Computed values

PBEsol run on MgTlBiCl₆ in P312, trigonal, +1.2% isotropic strain within the (112̄0) plane finished: volume = 30.7 Å³/atom
PBEsol run on Pt₆MgAl in Fm3̄m, cubic finished: density of states within about 0.2 eV of the Fermi level = 0.692 states/eV per atom
r²SCAN+SOC run on Rh₃Cd in P6₃/mmc, hexagonal (remark: doubtful) finished: density of states within about 0.2 eV of the Fermi level = 1.170 states/eV per atom
PBEsol run on PdSi in P4/nmm, tetragonal finished: density of states within about 0.4 eV of the Fermi level = 0.262 states/eV per atom, Drude plasma energy (mean over directions) = 5.413 eV, Drude plasma energy (in the basal plane) = 5.137 eV, Drude plasma energy (along c) = 5.926 eV, resistivity times mean free path, ρλ (mean over directions) = 14.50 10⁻¹⁶ Ω m², resistivity times mean free path, ρλ (in the basal plane) = 16.83 10⁻¹⁶ Ω m²
HSE06 run on AuPd₂In in P4/mmm, tetragonal finished: density of states within about 0.2 eV of the Fermi level = 0.170 states/eV per atom, mean Fermi velocity = 7.048 10⁵ m/s
PBEsol run on RhAl2In in I-4m2 finished: volume = 15.9 Å³/atom
r²SCAN0+SOC run on ordered Rb₀.₅Na₀.₅Br in R3̄m, rhombohedral finished: volume = 33.1 Å³/atom
SCAN run on Sc₃NiZn₂ in P4/mmm, tetragonal (remark: doubtful: it includes the strain energy of another functional's geometry) finished: formation energy = -0.50 eV/atom
HSE06+D3(BJ) run on In2N in R-3m finished: formation energy = 0.28 eV/atom
PBEsol run on K₂Li₂TiSe₄ in C222, orthorhombic finished: lowest optical phonon at the zone centre (negative if imaginary) = 29.14 cm⁻¹, mean electronic relative permittivity = 4.497, long-wavelength refractive index (mean over directions) = 2.121
LDA run on SnSi₅C₆ in C222, orthorhombic finished: formation energy = -0.05 eV/atom
vdW-DF-cx run on VWN₂ in P6̄2m, hexagonal finished: density of states within about 0.4 eV of the Fermi level = 0.493 states/eV per atom
PBEsol run on MgMnNi4Au2N2 in I4/mmm, -2% biaxial strain in the (100) plane (remark: not the ground state; without LO-TO splitting) finished: highest zone-center phonon = 686 cm-1
LDA run on Ag3AlB8 in P6/mmm finished: volume = 9.5 Å³/atom
r²SCAN run on ordered Ga₀.₇₅Al₀.₂₅As in Pmm2, orthorhombic finished: volume = 22.8 Å³/atom
HSE06 run on KScMnCl₆ in P312, trigonal finished: lowest optical phonon at the zone centre (negative if imaginary) = 63.43 cm⁻¹